Task: estimate the HSE06-D3(BJ)//r2SCAN+rVV10 result for a neutral S atom on N's site in clean Ga-adatom GaN(000-1)-(2×2) surface (surface cell area 1.05 nm²) (remark: r2SCAN+rVV10 missed its lab check; the polar slab has an unscreened field; the reference has a trapped carrier, so it depends on that one's depth).
Answer: segregation energy from the fifth atomic layer to a top-layer site that bears an adatom (negative if favourable) -1.57 eV, surface segregation energy from the fifth atomic layer to a threefold site (negative if favourable) -1.52 eV and energy of segregation to atomic layer 3 from atomic layer 5 (negative values favor segregation) -1.03 eV

Q: What does r²SCAN give for the 11 non-hydroxyl O atoms (those within 4 Å of the defect) at interstitial H (charge -1; as a hydroxyl; nearest metals Ga at 2.5 Å, In at 2.7 Å, In at 2.8 Å, In at 3.0 Å and In at 3.1 Å) in amorphous indium gallium oxide with an atomic In:Ga ratio of 2:1 (remark: not checked against measurements; a learned potential made the glass; it may ionize in a larger cell; metals trap two of the electrons, and in HSE06 such forms are almost never as stable as charge +1; includes a lasting rearrangement of the glass; without the cell's charged background, about 0.2 eV higher per unit of positive charge)?
A: The mean initial-state O 1s core-level shift (CLS) in binding energy vs. the same atoms without the defect is -0.20 eV.

Task: estimate the r2SCAN ΔSCF on r2SCAN+rVV10 geometries result for a surface O atom (bonded to H and Si, and to Zr of the adsorbate; level with the adsorbate-free surface's top heavy atom) beside intact adsorbed Zr(OiPr)4 on α-cristobalite SiO2(101) surface with 4.9 single silanol groups per nm² (adsorption density 0.61 nm⁻²) (remark: its lab check passed, but had no case like this; at best metastable, as a reacted form is lower).
Answer: O 1s binding energy (referenced to the vacuum level of the adsorbate-free surface, calibrated to one measured line) 538.75 eV, oxygen 1s core-electron binding energy shift (ΔCEBE) from the same level in the substrate 0.78 eV, initial-state contribution to the O 1s core-level shift relative to the substrate peak 0.68 eV and final-state component of the O 1s CLS (referenced to the substrate line) 0.10 eV

Q: What does LC-ωPBE-D3(BJ)/SMD//B3LYP-D4 give for the breaking of the silicon–silicon bond in SiH(SiH3)(OH)-SiH3 (a molecular model of silicon) by the F⁻ anion with the NH4⁺ cation in water (associative mechanism, 3 additional explicit waters, preformed etchant complex at 1 mol/L) (remark: this method missed its lab check)?
A: The Gibbs energy ΔG of the post-reactive complex relative to the reactants at infinite separation (25 °C) is -59.8 kJ/mol.

Q: What does harmonic transition-state theory on optB88-vdW//rev-vdW-DF2 give for the reaction N2H4* → 2 NH2* on Ir(211) precovered with 1.8 CH2CHCH2 per nm² (1.09 nm² cell) (remark: the same calculation in rev-vdW-DF2 missed its lab check on clean surfaces' barriers; any barrier to entering the layer is left out)?
A: The log10 of the reactive sticking coefficient at 300 °C, neglecting site blocking by the layer is 0.0.

Q: What does r2SCAN+rVV10 give for polar orthorhombic (Pca21) HfO2 with Sc on 12.5% of the cation sites and compensating vacancies on 3.12% of the O sites ((001)-oriented film at +2% epitaxial strain, biaxial, one Hf28Sc4O62 special quasirandom structure, uniform switching in which polar layers become spacers and vice versa) (remark: not checked against measurements; the path passes a structure below both polar states)?
A: The polarisation switching barrier is 33.8 meV per formula unit.

Q: What does HSE06-D3(BJ)//r2SCAN+rVV10 give for the etch step *HfF + HF(g) → *HfF-F + H (on 1 O), where F is shared with Hf (HF splitting its H-F bond; once the site has reacted with 1 HF) on bare m-HfO2(-111) surface (surface unit cell of 1.31 nm²) (remark: not checked against measurements; a higher saddle may lie on the way; the saddle covers only a later part of the step; the saddle covers only part of the step)?
A: The reverse activation barrier, E_a,rev is 0.01 eV.

Q: What does harmonic transition-state theory on optB88-vdW//rev-vdW-DF2 give for the reaction CH3OH* → CH3* + OH* on Mo(321) precovered with 1.8 acac per nm² (1.67 nm² cell, acac: acetylacetonate) (remark: the same calculation in rev-vdW-DF2 missed its lab check on clean surfaces' barriers; the layer has a lower arrangement that the search missed; the program warned about an electronic state; any barrier to entering the layer is left out)?
A: The log10 of the reactive sticking coefficient at 300 °C, neglecting site blocking by the layer is -0.1.